With r2SCAN+rVV10, we obtain for the band of the antisymmetric N-H stretch of weakly hydrogen-bonded NH2 bonded to Si (7 modes per cell) at the reacting site before the step N-H* + MoF6 → N-MoF5* + HF on β-Si3N4(0001) with 6.0 NH2 and 6.0 NH per nm² (1.5 nm² cell) (remark: such values missed their lab check in r2SCAN+rVV10; rough for a hydrogen-bonded group) an anharmonic vibrational frequency in the Morse approximation of 3442 1/cm.